compound; symmetry; system; functional; calculated bandgap energy [eV]; lab value
MoAlSi; Fdd2; -; PBEsol+DMFT; 0.00; -
Cs₄Ag₂TaNbSe₈; F222; -; N12; 1.92; -
SrSnO₃; R-3; -; HSE06 hybrid DFT; 4.52; SrSnO3 (Pnma): band gap = 4.0 eV (approximate value)
MgGeP₂O₈; C2/m; -1% axial strain in the [001] direction; B3PW91; 5.72; -
HfTaZn; Ima2; -; HSE06 hybrid DFT; 0.00; -
SrTl₂O₂; R-3m; lattice fixed to that of CaTl₂O₂; r2SCAN+rVV10; 1.97; -
Ti₄Pt₄GeSi₃; I-42m; -; HSE06 hybrid DFT; 1.68; -
TaNbWMo3; Pm; on the lattice of TaNbWRu3; LAK; 0.00; -